Simulation summary

alpha-SnO (P4/nmm, no. 129), free-standing 2D crystal, 3L; LDA; electron affinity χ: 4.02 eV; vs measured: SnO (P4/nmm): electron affinity = 3.8 eV (printed film about 4 nm thick, UPS)
rhombohedral Mn$_3$C$_2$(0001) (R$\bar{3}$c, no. 167), slab thickness = 8.8 Å; MS0; mean density of states in a window of roughly ±0.2 eV centred on E$_F$: 0.390 states/eV per atom; spin polarization ratio near the Fermi energy: -67.63 %; largest single-site spin moment (m$_{max}$): 2.847 Bohr magnetons
Ir4Mg2CdSi (Fmm2); HSE12s; average volume per atom: 14.3 Å³ per atom
orthorhombic NiSi(001) (Pmmn, no. 59), slab thickness = 9.4 Å; r2SCAN; average nearest-neighbor distance ⟨d$_{NN}$⟩: 2.338 Å; film thickness (nucleus to nucleus): 7.854 Å; shortest interatomic distance: 2.334 Å
Hf3Se (Cmcm), (110) surface, 10.1 Å film; r2SCAN; work function Φ: 3.59 eV
Ru2CoCuAl2 (P4/mmm), (110) surface, 4.1 Å film; r2SCAN; total magnetic moment per atom: 0.47 Bohr magnetons per atom
monoclinic ZrSnS$_4$ (Cm, no. 8), free-standing 2D crystal, 1L; HSE06+D3; valence band maximum below the vacuum level: 7.25 eV
BaPt4Si4 (I4/m), (100) surface, 12.7 Å film; optPBE-vdW; mean density of states in a window of roughly ±0.2 eV centred on E$_F$: 0.387 states/eV per atom
Rh2O3(II)-type Ga$_2$O$_3$(100), slab thickness = 3.7 Å; vdW-DF-cx; valence band maximum below the vacuum level: 6.54 eV
rhombohedral Zr$_2$C(11$\bar{2}$0) (R$\bar{3}$m, no. 166), slab thickness = 5.0 Å; PBEsol; work function Φ: 3.20 eV
tetragonal BaCo$_2$P$_4$ (I4/mmm, no. 139), Fe-for-Co substitution, substitution level 1/8; MACE-MPA-0 (machine-learned potential); substitutional energy: -0.04 eV
trigonal RbCdInCl$_6$(11$\bar{2}$0) (P312, no. 149), slab thickness = 13.3 Å; HSE06; calculated VBM–CBM gap: 4.67 eV